Computed values

Q: What does rigid-ion Morse (force field) give for SnZnSc₂O₆ (P6̄m2, #187)?
A: The atomic volume is 12.3 Å^3/atom.

Task: estimate the DFT (PBE) result for ordered Sn₀.₅Ge₀.₅ (P6₃mc, #186).
Answer: atomic volume 29.8 Å^3/atom

Q: What does PBE+D3(BJ) give for SnP (P-3m1)?
A: The atomic volume is 25.4 Å^3/atom.

Q: What does PET-OMAD-S (machine-learned potential) give for AlInO₃ (P6₃/mmc, #194) ((101̄0)-plane biaxial strain: +2%)?
A: The atomic volume is 11.2 Å^3/atom.